First-principles data

With r2SCAN, we obtain for an In atom (neighbours O at 2.05, 2.06, 2.06 and 2.07 Å; H at 1.98 Å; nearest metal Zn at 2.98 Å; 1.98 Å from the defect) at interstitial H (charge 0; as H on metal; nearest metals Zn at 1.6 Å, In at 2.0 Å, Zn at 2.5 Å, Zn at 2.7 Å and Ga at 3.0 Å) in a-InGaZnO₄ (remark: a learned potential made the glass; the structure isn't a minimum in HSE06; this method's Ga and In couplings were 30 to 70% too small in two measured radicals; the isotropic part lacks core polarization; this form is never the stable one in HSE06) an isotropic ¹¹⁵In hyperfine coupling of -217 MHz, a principal ¹¹⁵In hyperfine value (smallest in size) of -198 MHz, a principal ¹¹⁵In hyperfine value (middle in size) of -221 MHz and a principal ¹¹⁵In hyperfine value (largest in size) of -234 MHz.

With LAK on r2SCAN geometries, we obtain for an In atom (neighbours O at 2.12, 2.12, 2.16, 2.17 and 2.19 Å; nearest metal Zn at 2.99 Å; 4.8 Å from the defect) at an O vacancy (charge +1; the missing O was bonded to 3 In and 1 Zn; nearest metals Zn at 1.8 Å, In at 2.1 Å, In at 2.1 Å, In at 2.9 Å and In at 3.1 Å) in a-InZnO (In:Zn = 1:1) (remark: not checked against measurements; a learned potential made the glass; it may ionize in a larger cell; the isotropic part lacks core polarization; this form is never the stable one in HSE06) an isotropic ¹¹⁵In hyperfine coupling of 58.8 MHz, a principal ¹¹⁵In hyperfine value (smallest in size) of 57.6 MHz, a principal ¹¹⁵In hyperfine value (middle in size) of 57.9 MHz and a principal ¹¹⁵In hyperfine value (largest in size) of 60.9 MHz.